Calculated properties

With r²SCAN+rVV10, we obtain for a surface Ga atom (bonded to 3 As, and to O of the adsorbate; 0.4 Å below the adsorbate-free surface's top heavy atom) beside intact adsorbed hexafluoroacetylacetone (enol) on bare GaAs(110) (coverage 0.74 per nm²) a shortest Ga-As bond distance of 2.40 angstrom, a maximum Ga–As bond length of 2.46 angstrom and a bond length between surface Ga and adsorbate O of 1.88 angstrom.